Formula, Space group, Functional, Result
Pd3Pt4Zn2, C2/m, DFT (r2SCAN), 4d-projected electron count per Pd site in the occupied bands 9.4; occupied Pd 4d band centre relative to EF -2.89 eV; 5d-projected electron count per Pt site in the occupied bands 9.0; occupied Pt 5d band centre relative to EF -3.19 eV; 3d-projected electron count per Zn site in the occupied bands 10; occupied Zn 3d band centre relative to EF -7.29 eV
Na2In(CO3)(PO4), P21/m, DFT (r2SCAN), 5s-projected electron count per In site in the occupied bands 0.5; mean energy of the filled indium 5s states measured from the valence band edge -6.33 eV; 5p-projected electron count per In site in the occupied bands 0.8; mean energy of the filled indium 5p states measured from the valence band edge -4.97 eV; 2p-projected electron count per C site in the occupied bands 1.4; mean energy of the filled carbon 2p states measured from the valence band edge -5.56 eV
La2Zn3Ga5, P-4m2, DFT (r2SCAN), 5d-projected electron count per La site in the occupied bands 2.4; occupied La 5d band centre relative to EF -2.35 eV; 4f-projected electron count per La site in the occupied bands 0.2; occupied La 4f band centre relative to EF -1.58 eV; 3d-projected electron count per Zn site in the occupied bands 9.9; occupied Zn 3d band centre relative to EF -7.51 eV
Cs2La2Ti3O10, Fmm2, DFT (r2SCAN), 5p-projected electron count per Cs site in the occupied bands 5.9; mean energy of the filled cesium 5p states measured from the valence band edge -7.23 eV; 5d-projected electron count per La site in the occupied bands 1.1; mean energy of the filled lanthanum 5d states measured from the valence band edge -2.69 eV; 4f-projected electron count per La site in the occupied bands 0.2; mean energy of the filled lanthanum 4f states measured from the valence band edge -1.65 eV
CaPdZn, Pnma, DFT (r2SCAN), 4d-projected electron count per Pd site in the occupied bands 9.7; occupied Pd 4d band centre relative to EF -3.11 eV; 3d-projected electron count per Zn site in the occupied bands 10; occupied Zn 3d band centre relative to EF -7.36 eV
Ba2Zn3Al5, Ibam, DFT (r2SCAN), 5p-projected electron count per Ba site in the occupied bands 6.0; occupied Ba 5p band centre relative to EF -13.22 eV; 3d-projected electron count per Zn site in the occupied bands 10; occupied Zn 3d band centre relative to EF -7.34 eV; 3p-projected electron count per Al site in the occupied bands 2.8; occupied Al 3p band centre relative to EF -2.43 eV
Hf4C2PS, P-6m2, DFT (r2SCAN), 3p-projected electron count per S site in the occupied bands 4.6; occupied S 3p band centre relative to EF -5.39 eV
C9H7FeO4, P-1, r²SCAN+rVV10, 3d-projected electron count per Fe site in the occupied bands 6.8; mean energy of the filled iron 3d states measured from the valence band edge -1.88 eV; 1s-projected electron count per H site in the occupied bands 0.7; mean energy of the filled hydrogen 1s states measured from the valence band edge -6.72 eV; 2p-projected electron count per C site in the occupied bands 2.6; mean energy of the filled carbon 2p states measured from the valence band edge -5.94 eV